{"compound": "CaAl2O4", "space_group": "P21/m", "lab value": "CaAl2O4 (monoclinic, P21/c): formation enthalpy -2323 kJ/mol", "method": "DFT-r2SCAN", "formation energy from the elements [eV per atom]": -3.34}
{"compound": "gadolinium aluminate perovskite", "lab value": "formation enthalpy -1785 kJ/mol (perovskite, 298 K)", "method": "DFT-r2SCAN", "formation energy from the elements [eV per atom]": -3.59}
{"compound": "ilmenite-type ZnTiO3", "space_group": "R-3", "lab value": "formation enthalpy -309.1 kcal/mol (298 K)", "method": "r2SCANh", "formation energy from the elements [eV per atom]": -2.69}
{"compound": "padmaite (PdBiSe)", "method": "DFT-r2SCAN", "formation energy from the elements [eV per atom]": -0.40}
{"compound": "VNb2Te4", "space_group": "C2/m, No. 12", "method": "DFT-r2SCAN", "formation energy from the elements [eV per atom]": -0.58}
{"compound": "NbAcO4", "space_group": "Pnma, No. 62", "method": "r2SCAN+rVV10", "formation energy from the elements [eV per atom]": -3.45}
{"compound": "Nb15O37", "space_group": "Fmmm, No. 69", "method": "DFT-r2SCAN", "formation energy from the elements [eV per atom]": -2.87}
{"compound": "CuK2SbSe4", "space_group": "I-4, No. 82", "method": "DFT-HSE06", "formation energy from the elements [eV per atom]": -0.73}
{"compound": "Al3Nd6Sr2LiO16", "space_group": "P4/mmm, No. 123", "method": "DFT-r2SCAN", "formation energy from the elements [eV per atom]": -3.40}
{"compound": "Sc9ThN10", "space_group": "Cmmm", "method": "DFT-r2SCAN", "formation energy from the elements [eV per atom]": -2.06}
{"compound": "Ni11Mg6CuO18", "space_group": "P1, No. 1", "method": "r2SCAN+U", "formation energy from the elements [eV per atom]": -1.81}
{"compound": "ZrGeTe", "space_group": "P4/nmm, No. 129", "system": "spin-restricted", "method": "DFT-r2SCAN", "formation energy from the elements [eV per atom]": -0.89}